DFT results

Task: estimate the DFT (r2SCAN) result for Sn$_4$S$_6$TeSe (Pm, #6) (remark: doubtful: the gap is so narrow that the bands may be inverted).
Answer: orientationally averaged effective hole mass (harmonic average) 0.324 mₑ

Q: What does vdW-DF2 give for YLuTa$_2$O$_8$ (P2, #3)?
A: The orientationally averaged effective hole mass (harmonic average) is 2.886 mₑ.

Measurements on MoO3 (Pnma) find a band gap of 2.9 eV (direct).
Q: What does hybrid DFT (HSE06) give for MoO$_3$ (Pnna, #52)?
A: The calculated width of the largest electronic gap close to E$_F$ is 2.825 eV and the calculated HOMO-LUMO gap is 2.825 eV.

Task: estimate the DFT (PBEsol) result for the (0001) surface plane of TaGe$_2$ (P6$_2$22, #180) (13.5 Å film).
Answer: DOS near E$_F$ (about ±0.2 eV) 0.630 states/eV per atom

Task: estimate the DFT (r2SCAN) result for the (110) surface plane of B20 NiSi (P2$_1$3, #198) (9.5 Å film).
Answer: DOS near E$_F$ (about ±0.2 eV) 0.372 states/eV per atom

Task: estimate the DFT (PBE) result for tin on the antimony site (SnSb) in Al$_2$PSb (P$\bar{4}$m2, #115) (1 in 8) (remark: doubtful).
Answer: substitutional energy 1.30 eV

Measurements on ThS (Fm-3m) find a band gap of 0 eV (a metal, no gap).
Q: What does DFT-LDA give for ThS (Fm$\bar{3}$m, #225)?
A: The calculated E$_{gap}$ is 0.00 eV.

Task: estimate the revPBE result for Al2AsBi (R3m) (remark: doubtful: it includes the strain energy of another functional's geometry).
Answer: formation enthalpy -0.13 eV/atom

Q: What does Tersoff (force field) give for the (11-20) surface of CSi3 (P3m1) (8.4 Å film)?
A: The surface energy σ is 0.83 J/m².

Task: estimate the DFT (PBEsol) result for the (100) surface of cubic GeTe (Fm-3m) (6.0 Å film).
Answer: average nearest-neighbor distance ⟨d$_{NN}$⟩ 2.703 Å, separation of the film's two opposite outermost atomic planes 3.066 Å and shortest interatomic contact 2.703 Å

Task: estimate the DFT (PBEsol) result for AlHfZrNbO$_8$ (I$\bar{4}$, #82).
Answer: formation enthalpy -3.25 eV/atom

Q: What does SevenNet-0 (machine-learned potential) give for CoNi3Pd4 (R-3m)?
A: The formation enthalpy is 0.08 eV/atom.